First-principles data

DFT (PBE) gives Al4SnGeSi2O14 (Cm) (remark: doubtful: the cell and its end members may not have kept one structure) an energy of mixing from Al2GeSiO7 and Al2SnSiO7 in the Cm structure of 8.217 meV/atom.